gas-phase reaction Ge(CF3)Cl3 → GeCl3 + CF3 by PBE0-D3(BJ) → Ge-L bond length in the reactant (L = leaving ligand, bound through C) 2.008 Å, total Wiberg-Mayer bond index to the leaving ligand 0.74, relaxed stretching force constant of the bond being broken 229 N/m, Bader charge of the leaving ligand in the reactant -0.36 e, electronic bond dissociation energy without fragment relaxation 282 kJ/mol
amorphous sp²-BN, reaction B-N + NH3 → B-NH2 + H-N of one molecule with one B-N bond, post-reaction configuration for one typical 1.47 Å bond, original first shell of the attacked B: 3 N, of the leaving N: 3 B at 110° and 122° to the bond by r²SCAN+rVV10 (remark: the glass is a bond-switching model; other bonds change too; the attacked bond doesn't fully break) → distance between the attacked B and the leaving N 1.65 Å, distance between the attacked B and the N of the molecule 1.66 Å, N(molecule)–H(transferred) distance 2.26 Å, separation between the departing nitrogen and the hydrogen being transferred 1.03 Å
0.25 ML O(fcc)/Ir(111)-(2×2), Cl atom (bonded to Si; one of 5 alike) of intact adsorbed Si2Cl6, surface coverage 0.98 nm⁻² by r²SCAN ΔSCF on r²SCAN+rVV10 geometries (remark: its lab check passed, but had no case like this; at best metastable, as a reacted form is lower; a charge-transfer final state, so the main line may lie higher) → Cl 2p3/2 binding energy (referenced to the Fermi level, calibrated to one measured line) 199.87 eV
AlN (wurtzite), Zn content 4.17% and Ta content 2.08% of cation sites, cell relaxed to zero stress, single Al<sub>45</sub>Zn<sub>2</sub>TaN<sub>48</sub> SQS, all units switched together via the layered hexagonal phase by HSE06 on r²SCAN+rVV10 geometries → theoretical energy band gap (at the transition state) 3.3 eV
ion-pair production in the gas phase (e + WF<sub>4</sub>Cl<sub>2</sub> → WF<sub>4</sub>Cl⁺ + Cl⁻ + e) by B2GP-PLYP-D3(BJ)//ωB97X-D3(BJ) (remark: not checked against measurements) → 0 K thermochemical limit for the reaction 8.26 eV
gas-phase DEA reaction CHClBrI + e⁻ → CHClBr⁻ + I by ωB97M-V//ωB97X-D3(BJ) (remark: not checked against measurements) → 0 K thermochemical limit for the reaction 0.29 eV
first intermediate in the aqueous cleavage of the Si-O bond of Si(OH)F2-OSiH3 (a cluster model of SiO2) by water, 3 further explicit waters, in pure water, associative path; at this point: adduct by ωB97M-V/SMD//B3LYP-D4 → Si-O WBO (bond to leaving group) 0.69, central Si atomic charge (IAO) 1.98 e, partial charge on the leaving oxygen from intrinsic atomic orbital analysis -1.03 e
Ru(0001) surface with a 1/4 ML p(2×2) oxygen adlayer in hcp hollow sites, surface Ru atom (bonded to 9 Ru, and to Cl and Ti of the adsorbate; 1.2 Å below the adsorbate-free surface's top heavy atom) beside intact adsorbed TiCl4, surface coverage 0.99 nm⁻² by PBEsol ΔSCF on r²SCAN+rVV10 geometries (remark: its lab check passed, but had no case like this; partly dissociated, with a bond stretched by over 18%; at best metastable, as a reacted form is lower; a bond of the surface opens) → Ru 3d5/2 binding energy (referenced to the Fermi level, calibrated to one measured line) 279.81 eV, Ru 3d5/2 binding energy shift relative to the substrate peak -0.18 eV
O at the asymmetric 35.4° grain boundary (1 -4 1)/(-11 -4 5) (Σ27) in bcc Mo, lowest-energy configuration found, 3.17 solute atoms/nm² by DFT (r2SCAN) (remark: the solute changed the boundary's structure) → shortest O–Mo interatomic distance 2.03 Å, mean QTAIM charge of the O solute atoms -1.20 e, average Voronoi volume of the O solute atoms 12.2 Å³
CHC on RhAl(110) with mixed Al/Rh termination, 1.01 nm² surface supercell by rev-vdW-DF2 → work function for an areal density of 8.9 adsorbates per nm² 3.80 eV, mean Bader charge per adsorbate at 8.9 per nm² -0.72 e, work function for an areal density of 11.9 adsorbates per nm² 2.75 eV, mean Bader charge per adsorbate at 11.9 per nm² -0.75 e
cubic Al (Fm-3m), decohesion at a (111) layer of magnesium atoms substituting for aluminum, magnesium sheet concentration 3.63/nm², equivalent to 1 in every 4 primitive planar cells, neutral supercell, split at an interlayer distance of 2.30 Å and then relaxed, Mg on the exposed face by DFT (r2SCAN) → work function Φ (of the face with Mg) 3.8 eV
gas-phase dissociative electron attachment e⁻ + GeEt → Ge + C2H5⁻ by B2GP-PLYP-D3(BJ)//ωB97X-D3(BJ) (remark: not checked against measurements; an atom's spin-orbit lowering may be too small) → 0 K thermochemical limit for the reaction 2.76 eV
TaNiP2 (Pnma), r2SCAN structure, axes b < a < c by r²SCAN + Boltzmann transport with a constant relaxation time (remark: this method missed its lab check on Hall coefficients for a constant mean free path) → weak-field ordinary Hall coefficient at 295 K with the magnetic field along the a axis 11.2 ×10⁻¹⁰ m³/C, ordinary Hall effect (OHE) coefficient in a weak b-axis magnetic field at 295 K (negative for electrons) 3.18 ×10⁻¹⁰ m³/C, ordinary weak-field Hall coefficient at 295 K with the field along the c axis (negative for electron-like carriers) 1.02 ×10⁻¹⁰ m³/C, orientation-averaged normal Hall coefficient at 295 K (low field, negative for n-type conduction) 5.14 ×10⁻¹⁰ m³/C
an O vacancy with added NH near the interface of amorphous SiO2 on amorphous InGaZnO4, 3.3 Å into the amorphous InGaZnO4 from interface 1 by HISS (remark: one site in one model; the passivant doesn't stay bonded at the defect; includes a wider rearrangement of the stack; an unsure charge correction; the same calculation in HSE06 missed its lab check) → thermodynamic transition level ε(+4/+2) relative to the valence band maximum of amorphous InGaZnO<sub>4</sub> 1.91 eV, thermodynamic transition level ε(+2/0) relative to the valence band maximum of amorphous InGaZnO<sub>4</sub> 2.32 eV
diamond cubic Si (Fd-3m), Ag on Si's site next to interstitial H, net spin 1 μB at charge -1 and 0 μB at charge -2 by r²SCAN + one-dimensional multiphonon theory with HSE06 coupling (remark: one charge would lose its carrier to a band; this level is far from its measurements; from an extrapolated curve; such values missed their lab check badly, and real capture can be far faster) → electron-capture cross section of the -1 charge state at 300 K, direct multiphonon process 2.7e-21 cm²
AlN (P63mc), Zn on Al's site at the inversion domain boundary of the type IDB* on (10-10), charge -1 by HSE06 on r²SCAN geometries (remark: not checked against measurements) → ΔE<sub>seg</sub> (site adjacent to the fault plane, nearest position, negative = segregation favored) -0.048 eV